Computed values

the reaction O3* → O2* + O* on Ir(211) precovered with 1.6 hfac per nm², 1.82 nm² cell, hfac: hexafluoroacetylacetonate / rev-vdW-DF2 (remark: this method missed its lab check on clean surfaces' barriers; a stray imaginary mode, so a lower structure may lie near; no saddle was found on the path) / energy of the proposed path's top above the separately adsorbed products 2.96 eV / energy of the proposed path's top relative to the gas-phase reactant -3.55 eV
SiH$_{4}$* decomposition to SiH$_{3}$* and H* on the (110) face of molybdenum carrying 2.3 acetylacetonate groups per square nanometer, 1.75 nm² cell, acac: acetylacetonate / rev-vdW-DF2 (remark: this method missed its lab check on clean surfaces' barriers; the layer has a lower arrangement that the search missed; no saddle, as the path falls straight to the products) / energy of the proposed path's top above the separately adsorbed products 0.37 eV / energy of the proposed path's top relative to the gas-phase reactant -2.21 eV